DFT results

Calculations on LaGe2NbO8 (I-4, tetragonal) with r2SCAN (remark: doubtful) yield a m_e* of 1.95 mₑ. Calculations on NbLu2NaO6 (R3, rhombohedral) with HSE03+SOC (remark: doubtful) yield a m_e* of 2.75 mₑ.